Computed values

At the HSE12s level, monoclinic BaEu2Cu6Al3 (C2/m) shows a calculated band gap of 0.00 eV.